Calculated properties

Si3GeC4 (P3m1, No. 156) was studied in r2SCAN+SOC (remark: doubtful: it includes the strain energy of another functional's geometry), where its energy relative to the Cm ordering with 42% unlike pairs equals 4.688 meV atom⁻¹. MgZn3Se4 (Pm, No. 6) was studied in HSEsol (remark: doubtful: it includes the strain energy of another functional's geometry), where its energy relative to the Cm ordering with 42% unlike pairs equals -1.144 meV atom⁻¹.